Simulation summary

According to DFT (r2SCAN), orthorhombic PtSmSn (Pnma) (remark: 4f levels left out) has a calculated band gap of 0.0 eV. At the r2SCAN+U level, NaUBrCl4 (C2/m) shows a calculated band gap of 1.8 eV. At the hybrid DFT (HSE06) level, monoclinic CoMo₂O₁₀Sb₂ (C2/c) shows a calculated band gap of 3.0 eV. At the hybrid DFT (HSE06) level, monoclinic S₅SiY₂ (P2₁/c) shows a calculated band gap of 3.3 eV.